Simulation summary

Within HSE06 + spin-orbit coupling, n-type carriers in MgHg₂S₃ (Imm2, #44) is found to have a highest power factor over relaxation time (300 K) of 1.6 ×10¹⁰ W/(m K² s), a highest power factor over relaxation time (600 K) of 4.3 ×10¹⁰ W/(m K² s) and a highest power factor over relaxation time (900 K) of 7.8 ×10¹⁰ W/(m K² s).
MgTaF₆ (C2/m, #12) was studied in r2SCAN and HSE06 (remark: has imaginary modes), where its static dielectric constant equals 5.4.
Within r2SCAN, Ba₃Sc₂O₅Te (P4/mmm, #123) (temperature: 300 K) is found to have a median speed (heat carriers along the worst direction) of 1.8 km/s and a median lifetime (heat carriers along the worst direction) of 20 ps.
Within r2SCAN, Ca4CeN4 (C2/m) is found to have a highest phonon frequency of 522 cm-1, a highest longitudinal phonon frequency at gamma of 517 cm-1, a mean phonon frequency of 264 cm-1, a Debye temperature of the mean phonon frequency of 506 K, a widest phonon gap of 0 cm-1 and a zero point energy of 49.0 meV/atom.
β-tungsten monoboride was studied in r2SCAN, where its mean on site force constant (W) equals 295 N/m and its mean on site force constant (B) equals 215 N/m.
Within r2SCAN, BaBe(PO₄)F (Cc, #9) (temperature: 300 K) is found to have a frequency below which heat is carried in 100 nm grains (50%) of 77 cm-1 and a frequency below which heat is carried in 100 nm grains (90%) of 492 cm-1.
Within r2SCAN, gallium tantalate (GaTaO₄) (Pnc2, #30) is found to have a rms displacement at 298 K (Ga, a) of 0.058 Å, a rms displacement at 298 K (Ga, b) of 0.068 Å, a rms displacement at 298 K (Ga, c) of 0.072 Å, a rms displacement at 298 K (Ta, a) of 0.056 Å, a rms displacement at 298 K (Ta, b) of 0.054 Å and a rms displacement at 298 K (Ta, c) of 0.057 Å.
ordered Mg₀.₅Zn₀.₅Te (Cm, #8) was studied in r2SCAN, where its powder d equals 14.2 pm/V, its largest d with pump and harmonic polarised alike equals 29.5 pm/V and its Miller ratio equals 0.100 pm/V.
CaAg2V4O12 (P4/nbm) was studied in r2SCAN, where its rms displacement at 298 K (Ag, c) equals 0.108 Å, its rms displacement at 298 K (Ag, perpendicular to c) equals 0.124 Å, its rms displacement at 298 K (Ca, c) equals 0.096 Å, its rms displacement at 298 K (Ca, perpendicular to c) equals 0.092 Å, its rms displacement at 298 K (V, c) equals 0.089 Å and its rms displacement at 298 K (V, perpendicular to c) equals 0.087 Å.
beta-sodium hydrogen sulfate was studied in r2SCAN, where its strongest infrared line equals 3186 cm-1, its strongest infrared line's intensity equals 1114 km/mol, its total infrared intensity equals 4339 km/mol and its highest polar longitudinal frequency equals 3235 cm-1.
MgFe(CO₃)₂ (P1̄, #2) was studied in r2SCAN+U, where its formation energy equals -1.96 eV/atom.
bcc chromium was studied in r2SCAN, where its mean linear thermal expansion at 300 K equals 12.2 ppm/K, its mean linear thermal expansion from 300 to 1000 K equals 13.1 ppm/K, its fully quasi harmonic thermal expansion at 300 K equals 12.9 ppm/K, its electrons part of thermal expansion equals -0.1 ppm/K, its mean Gruneisen parameter at 300 K equals 1.31 and its thermal pressure at 300 K equals 3.7 MPa/K. As measured, it has a linear thermal expansion coefficient of 6 10⁻⁶/K (bcc) and a Grüneisen parameter of 1.5 (bcc).
Within r2SCAN+U, ZrVSi₂O₇ (C2, #5) (temperature: 600 K) is found to have a lattice thermal conductivity (a) of 3.8 W/(m K), a lattice thermal conductivity (b) of 3.4 W/(m K) and a lattice thermal conductivity (c) of 3.6 W/(m K).
TaGe (P213) was studied in PBEsol + spin-orbit coupling, where its plasma energy equals 4.0 eV, its root mean square Fermi speed equals 0.55 ×10⁶ m/s, its states of both spins at Fermi level equals 0.34 per eV per atom, its electron phonon coupling lambda equals 0.32, its transport electron phonon coupling equals 0.32 and its phonon energy below which half of the transport coupling lies equals 16 meV.
ordered Hg₀.₅Cd₀.₅Se (Pmn2₁, #31) (temperature: 300 K) was studied in r2SCAN+rVV10, where its frequency below which heat is carried in 100 nm grains (50%) equals 45 cm-1 and its frequency below which heat is carried in 100 nm grains (90%) equals 92 cm-1.
LiLa₄AuO₈ (Cmmm, #65) was studied in r2SCAN, where its mean on site force constant (Li) equals 40 N/m, its mean on site force constant (La) equals 202 N/m, its mean on site force constant (Au) equals 458 N/m and its mean on site force constant (O) equals 144 N/m.